We ran HSE06 on As migration by the interstitial mechanism in HfSiO4 in I41/amd (path: the lowest for long-range travel along one line, charge -1) (remark: not checked against measurements) and found that its diffusion energy barrier is 0.76 eV.
We ran r2SCAN on V_Al-V_Re divacancy in intermetallic Al$_{6}$Re in Cmcm, #63 (remark: this method missed its lab check on diffusion in compounds; a lower path may exist; may depend on the cell's size; uses lower magnetic states in which it wasn't relaxed) and found that its E$_{m}$ along c is 2.91 eV and its c-axis diffusion activation energy Q, E$_{f}$ + E$_{m}$, stoichiometric composition at 300 °C is 4.83 eV.
We ran r2SCAN on lithium diffusing interstitially in CuAu-I ordered In$_{0.5}$Ga$_{0.5}$As in P-4m2, #115 (an ordered alloy, path: the lowest for long-range travel within one plane, charge +1) (remark: not checked against measurements) and found that its diffusion energy barrier is 0.52 eV.
We ran PBEsol on vacancy-assisted diffusion of substitutional beryllium on aluminum sites in alpha-Al$_{2}$O$_{3}$ (path: the lowest for long-range travel within one plane, charge -4) (remark: the pair may not be bound; not checked against measurements) and found that its diffusion energy barrier is 2.04 eV.
When As migration by the interstitial mechanism in rutile SnO2 in P42/mnm (path: the lowest for long-range travel, charge +3) is calculated with PBEsol (remark: depends on the cell's size; not checked against measurements), the diffusion energy barrier is 1.38 eV.
We ran PBEsol on a zirconium-site vacancy (V$_{\mathrm{Zr}}$) in ZrSi$_{2}$ (zirconium silicide) in Cmcm, #63 (remark: the same calculation in r2SCAN missed its lab check on diffusion in compounds; a lower path may exist) and found that its activation energy for migration along [100] is 5.13 eV, its total activation enthalpy of diffusion along [100], ΔH$_{f}$ + ΔH$_{m}$, at stoichiometry and 300 °C is 6.39 eV, its E$_{m}$ along c is 5.31 eV and its c-axis diffusion activation energy Q, E$_{f}$ + E$_{m}$, stoichiometric composition at 300 °C is 6.57 eV.
We ran optB86b-vdW on r²SCAN geometries on Si migration by the interstitial mechanism in HfN in Fm-3m (remark: not checked against measurements) and found that its 3D migration barrier is 3.11 eV, its formation energy of the highest transition state for Si migration, referenced to bulk Si is 10.50 eV, its relative energy of the true interstitial configuration, referenced to the most stable configuration with the atom on a host site is 3.03 eV and its migration barrier for purely interstitial diffusion, without occupying a host lattice site is 0.60 eV.
When Mn migration by the vacancy mechanism in TiN in Fm-3m (on N's site, paired with a vacancy of N) is calculated with optB86b-vdW on r²SCAN geometries (remark: not checked against measurements; activation energies built on it missed their lab check), the 3D migration barrier is 2.43 eV and the highest saddle-point energy for solute jumps, relative to the most stable solute–vacancy pair is 0.36 eV.
We ran PBEsol on H migration by the interstitial mechanism in zinc-blende ZnSe in F-43m (path: the lowest for long-range travel, charge +1) (remark: not checked against measurements) and found that its diffusion energy barrier is 0.39 eV, its volume of migration, defined as +∂E$_{m}$/∂p is -6.1 Å3, its biaxial strain sensitivity of the activation energy for migration, (001) plane, tension positive, signed minimum over orientations is 3 meV/%, its dE_m/dε for in-plane biaxial strain, (001) plane (ε > 0 in tension, max. over orientations) is 53 meV/%, its lower limit over orientations of the slope of hopping barrier versus tensile strain, uniaxial loading along [110] is 2 meV/% and its max. dE_m/dε over orientations (uniaxial stress ∥ [110], tensile ε > 0) is 51 meV/%.
We ran HSE06 on germanium diffusing interstitially in cubic O$_{3}$Y$_{2}$ (path: the lowest for long-range travel, charge 0) (remark: not checked against measurements) and found that its diffusion energy barrier is 0.85 eV.
We ran PBEsol on r²SCAN geometries on germanium diffusion via vacancies in intermetallic CuAl$_{2}$ in I4/mcm, #140 (Al-site substitutional–vacancy pair, vacancy also on the Al site) (remark: not checked against measurements; activation energies built on it missed their lab check) and found that its migration barrier E$_{m}$ (∥ [001]) is 0.75 eV, its upper limit of the migration energy within the (110) plane is 0.75 eV, its upper-bound activation energy for migration in three dimensions is 1.07 eV and its highest saddle-point energy for solute jumps, relative to the most stable solute–vacancy pair is 0.75 eV.
When Al_Y-V_Y pair in intermetallic Al$_{2}$Y in Fd-3m, #227 is calculated with PBEsol (remark: the same calculation in r2SCAN missed its lab check on diffusion in compounds), the diffusion energy barrier is 1.36 eV and the E$_{a}$ of diffusion including the defect formation energy, stoichiometric compound at 300 °C is 5.07 eV.